Computed values

With r2SCAN, we obtain for a neutral Ba vacancy in BaZnPF (space group P4/nmm) (Ba-rich) a formation energy of 5.70 eV.